| crystal | space group | system | theory | remark | net moment [μB/atom] |
|---|---|---|---|---|---|
| FeCoPd₂ | Pmmm | (110) facet, 6.6 Å thick film | r²SCAN | - | 1.52 |
| CoAl | C2/m | - | r²SCAN | - | 0.39 |
| TiIn₃O₆ | R3 | - | r²SCAN | - | 0.06 |
| B2 FeRh | Pm-3m | (110) surface, 4.3 Å film | GGA-PBE | - | 2.16 |
| MnO | - | (110) film, ~9 Å thick, outermost Mn replaced by Cd | GGA-PBEsol | - | 1.42 |
| Cr₃AlO₄Cl₄ | Amm2 | - | LDA | - | 0.75 |
| CoPtNiAl₃ | Amm2 | (010) facet, 8.2 Å thick film | GGA-PBEsol | - | 0.01 |
| ZrCrCN | P3m1 | (112̄0) facet, 9.1 Å thick film | LDA | - | 0.00 |
| full-Heusler MnNi₂Ge | - | (110) facet, 4.0 Å thick film | LDA | - | 1.19 |
| Cu | - | (111) film, ~10 Å thick, outermost Cu replaced by Ni | GGA-PBEsol | doubtful | 0.11 |
| NiFe | R3̄m | (112̄0) facet, 8.7 Å thick film | GGA-PBEsol | - | 1.67 |
| Fe₂As | P4/nmm | (001) facet, 11.5 Å thick film | LDA | - | 1.05 |